{"formula": "In2Al2STe3", "sg": "P3m1", "xc": "rev-vdW-DF2", "conduction-band effective mass [m_e]": 0.12}
{"formula": "YCd2Al2", "sg": "I4/mmm", "xc": "GAM", "volume per atom [Å^3/atom]": 21.6}
{"formula": "Cs2Zn2BiP", "sg": "P-6m2", "xc": "SevenNet-0 (machine-learned potential)", "remark": "without LO-TO splitting", "maximum zone-center phonon frequency (no LO-TO splitting) [1/cm]": 203}
{"formula": "CsRbCd2SbAs", "sg": "P1", "xc": "PBEsol", "formation energy per atom [eV per atom]": -0.39}
{"formula": "SnSi5N8", "sg": "Pm", "xc": "LDA", "calculated min. direct gap [eV]": 3.292}
{"formula": "chalcopyrite MgSiN2", "sg": "I-42d", "case": "+1.2% biaxial strain in the (001) plane", "xc": "PBEsol", "frequency of the lowest Γ-point optical mode (negative values denote imaginary frequencies) [1/cm]": 278.7, "average electronic part of the relative permittivity": 4.505, "n_avg (long-wavelength limit, mean over directions)": 2.122, "ne − no": 0.081}
{"formula": "rock-salt InP", "sg": "Fm-3m", "case": "at 1 GPa", "lab value": "InP (F-43m) at ambient pressure: shear modulus = 33 GPa, Young's modulus = 89 GPa; InP (zincblende, F-43m): Poisson's ratio = 0.37 (single crystal, 300 K, stress and strain within (111) plane, derived from measured elastic constants, ultrasound velocity)", "xc": "MACE-MPA-0 (machine-learned potential)", "GH [GPa]": 37.95, "E_VRH [GPa]": 99.44, "elastic stiffness constant C11 [GPa]": 156.6, "elastic stiffness constant C12 [GPa]": 52.61, "elastic stiffness constant C44 [GPa]": 30.68, "Poisson's ratio (Hill)": 0.310}
{"formula": "Cd2Sn2STe3", "sg": "P4/mmm", "case": "lattice fixed to that of Pb2Sn2STe3", "xc": "r2SCAN", "reflectance at 589 nm [%]": 51.61, "index of refraction at 589 nm": 3.598, "optical constant k at λ = 589 nm": 2.933, "index of refraction at 193 nm": 1.308, "optical constant k at λ = 193 nm": 1.439}